Calculated properties

[r²SCAN+rVV10] amorphous CaMgSi2O6, one N2 molecule, at one cell's bottleneck, in a ring of 2 Ca, 1 Mg, 4 Si and 7 O atoms, centred 2.17 Å from the nearest atom of the undisturbed glass, closest contact N to O 2.43 Å, at the transition state (remark: a learned potential made the glass; bonds of the glass change): Bader charge of the molecule = -0.07 e, bond length in the molecule = 1.116 Å, largest displacement of an atom of the glass = 2.03 Å, strain energy of the glass = 0.94 eV, strain energy that stays once the gas is removed = 0.35 eV
[a collision-limit estimate on r²SCAN-D4//PBE0-D3(BJ)] the gas-phase reaction InH2(SiH3) → InH(SiH3) + H (remark: not checked against measurements): log10 of an upper bound on the high-pressure rate constant in s⁻¹ (200 °C) = -14.7, log10 of an upper bound on the high-pressure rate constant in s⁻¹ (300 °C) = -9.3, log10 of an upper bound on the high-pressure rate constant in s⁻¹ (400 °C) = -5.4
[r²SCAN] near-interface Ga dangling bond (three As neighbours) with an extra F, HfO₂ on GaAs(110), 0.9 Å into the GaAs from interface 2, the lower (110) face of GaAs against HfO2 (remark: one site in one model; the site was built around H, so may be tight; a lower structure may be missing; the passivant also bonds to other atoms; not checked against measurements): passivation reaction energy (negative if exothermic) exchanging atoms with F2 molecules (Fermi level at mid-gap of GaAs) = -4.33 eV, passivation reaction energy (negative if exothermic) from HF, releasing 1/2 H2 (Fermi level at mid-gap of GaAs) = -1.52 eV
[HSE06] hexagonal lanthanum sesquioxide, point defect Sn_La, charge 0, spin 1/2, about C3v symmetry, nucleus: La with 7 O at 2.38 to 2.76 Å, 5.33 Å from the atom with the most spin, mean of 3 alike (remark: this charge is never the stable one; the isotropic part lacks core polarization): isotropic ¹³⁹La hyperfine coupling a = 7.51 MHz, axial ¹³⁹La hyperfine coupling b (A∥ = a + 2b) = 0.17 MHz